LDA on r2SCAN+rVV10 geometries predicts that a free-standing (110) slab of tetragonal (P42/nmc) HfO2 with 2 cation layers (2 adsorbed H2O per face per 26 Å² surface unit cell, indices based on a 3.6 × 3.6 × 5.2 Å unit cell) (remark: not checked against measurements; sensitive to the arrangement of H) has an abs. face-to-face vacuum-level offset of 0.01 eV.
r2SCAN on r2SCAN+rVV10 geometries gives an M-phase (P21/c) ZrO2 (111) film with 5 layers of metal ions and vacuum on both sides (1 NH3(ads) per side per cell, cell area 49 Å²) (remark: not checked against measurements; sensitive to the arrangement of H) an abs. face-to-face vacuum-level offset of 0.00 eV.
r2SCAN on r2SCAN+rVV10 geometries gives an M-phase (P21/c) Hf0.5Zr0.5O2 (111) film with 2 layers of metal ions and vacuum on both sides (layered Hf/Zr ordering, 4 adsorbed H2O per face, 49 Å² surface cell) (remark: not checked against measurements; sensitive to the arrangement of H) an abs. face-to-face vacuum-level offset of 0.16 eV.